Formula; Symmetry; Functional; Remark; Result
K2TmYO4; P2/m; r2SCAN shifted to the HSE06 gap; 4f levels left out; "direct absorption onset at α = 1 μm⁻¹ 5.88 eV; computed absorption threshold measured from the band-gap energy 0.25 eV; direct absorption onset at α = 10 μm⁻¹ 6.03 eV; optical absorption coefficient for vertical transitions at a wavelength of 589 nm 0.00 per μm; limiting efficiency of a 0.5-micrometre-thick solar cell based on the direct absorption spectrum 0.0 %"
La2Pt4In3Si; P-4m2; r2SCAN; -; "plasma frequency 4.11 eV; rms electron group velocity at E_F 4.97 ×10⁵ m/s; ρ·λ 15.1 ×10⁻¹⁶ Ω m²; ω_p,min 2.95 eV; maximum plasma energy ħω_p 4.58 eV; resistivity–mean free path product along the best axis 12.0 ×10⁻¹⁶ Ω m²"
IrNb3S6; P6322; r2SCAN; -; "plasma frequency 1.64 eV; rms electron group velocity at E_F 2.87 ×10⁵ m/s; ρ·λ 57.0 ×10⁻¹⁶ Ω m²; ω_p,min 1.46 eV; maximum plasma energy ħω_p 1.97 eV; resistivity–mean free path product along the best axis 41.7 ×10⁻¹⁶ Ω m²"
C15 LuFe2; -; r2SCAN; -; "optical absorption per unit volume of a small spherical particle in water between 400 and 700 nm 16 μm²/μm³; optical absorption per unit volume of a small spherical particle in water between 700 and 1350 nm 4.9 μm²/μm³"
Mo2Te3Se; P-6m2; r2SCAN with spin–orbit coupling; -; "VB spin splitting 15 meV; conduction-electron spin splitting 15 meV"
Rb2Na3ReO6; C2/m; r2SCAN; -; volume per atom 14.7 Å3/atom
Ca2Cu4ZnSi3; P-4m2; r2SCAN; -; ΔE_f -0.36 eV/atom
Bi2MgHfO6; P21/c; r2SCAN; -; "computed E_g^dir 3.51 eV; computed band gap with SOC 2.81 eV"
C10H6Ag2N10O6; C2/c; r2SCAN+rVV10; -; computed E_g^dir 0.87 eV
La2Pd9In; Cmmm; r2SCAN; -; "bare conduction-electron plasma energy E_p 3.64 eV; minimum unscreened plasma energy over polarizations 3.21 eV; lowest plasmon energy 9.35 eV; plasmonic figure of merit −ε′/ε″ at 633 nm 0.21; solar absorptance of an opaque sample 40 %; visible light transmittance of a 10 nm film 23 %"
CeVF6; C2/m; r2SCAN+U; -; ΔE_f -3.76 eV/atom
RbPaAt6; C2/m; r2SCAN+rVV10; -; "distance to the convex hull 5 meV per atom; ρ_calc 6.49 g/cm³; DFT+SOC formation energy -0.868 eV/atom"